Simulation summary

| compound | case | functional | remark | average energy per atom needed to remove all atoms of the cluster from the surface to vacuum as free atoms [eV] |
|---|---|---|---|---|
| a 4-atom Pt cluster on bare rutile TiO2(110) | lowest form found, unreacted with the surface | GGA-PBEsol | the same calculation in r2SCAN+rVV10 missed its lab check; the program warned about an electronic state; depends on the slab's thickness | 4.37 |